Computed values

compound & symmetry & system & functional & remark & result & observed \\
\hline
GeSi9 & I-4 & - & r²SCAN & - & cell volume per atom 20 Å³ per atom & - \\
MgSnP2 & Ima2 & - & PBE & - & E_form 0.1 eV atom⁻¹ & - \\
In3P2As & P3m1 & - & PET-OMAD-S (machine-learned potential) & - & elastic stiffness constant C44 24.73 GPa; Poisson's ratio (Voigt–Reuss–Hill average) 0.297; theoretical Vickers hardness (H_v, empirical model) 4.323 GPa; aggregate compressional wave velocity V_P 4.429 km/s; speed of sound (shear waves, polycrystal) 2.378 km/s; θ_D from elastic constants 265.8 K & - \\
Zn3Sb2P4 & P-43m & - & PBEsol & - & E_form 0.2 eV atom⁻¹ & - \\
Sc5C3N & P63mc & under 6 GPa & PBEsol & - & a-axis length 3.655 angstrom; length of lattice vector c 22.57 angstrom; density ρ 3.496 g/cm^3; mean distance to the closest neighbouring atom 2.109 angstrom; d_min(Sc–first shell) 2.046 angstrom; longest Sc–neighbour distance in the first coordination sphere 2.280 angstrom & - \\
CaSnZn2O4 & C2/m & - & PBE & - & density ρ 5.518 g/cm^3; mean distance to the closest neighbouring atom 2.194 angstrom; a-axis length 10.73 angstrom; unit cell dimension b 3.166 angstrom; length of lattice vector c 6.292 angstrom; conventional unit cell angle β 95.45 degrees & - \\
GaVC2 & R3m & - & AM05 & - & orientationally averaged effective hole mass (harmonic average) 0.842 m0 & - \\
BiTeI & - & free-standing 2D crystal & BLYP & doubtful & ionization potential 5.9 eV & - \\
Au2ZnSnO4 & P-3m1 & - & PBE & - & near-Fermi-level density of states (DOS, window half-width ≈ 0.2 eV) 0.681 states/eV per atom & - \\
NiCu4Zn5 & P4/mmm & - & PET-OMat-S (machine-learned potential) & without LO-TO splitting & maximum zone-center phonon frequency (no LO-TO splitting) 235 cm⁻¹ & - \\
In2Ga3Sb5 & I-4m2 & +0.8% biaxial strain in the (001) plane & PBEsol & - & out-of-plane strain ε_⊥ for the (001) orientation -0.789 % & - \\
MgSn3O4 & Amm2 & - & rev-vdW-DF2 & - & cell volume per atom 18 Å³ per atom & - \\
SrCaPI & Pmm2 & - & PBEsol & - & orientationally averaged effective hole mass (harmonic average) 0.916 m0 & - \\
B2 NiSi & - & - & PBE & - & density ρ 6.300 g/cm^3; mean distance to the closest neighbouring atom 2.458 angstrom; a-axis length 2.839 angstrom; mean distance between the silicon site and the 8 closest atoms 2.458 angstrom & NiSi (B31 (MnP type), Pnma): density = 5.86 g/cm³ \\
delafossite PdCoO2 & R-3m & -1.5% strain along the [11-20] axis, no transverse cell relaxation & PBEsol & - & average electron speed at the Fermi level 5.029 10⁵ m/s; energy relative to the unstrained structure 2.710 meV atom⁻¹; σ (uniaxial, tension positive) -5.373 GPa & - \\
Bi2Te3 & - & free-standing 2D crystal & PBE & - & conduction band minimum below the vacuum level 4.5 eV & - \\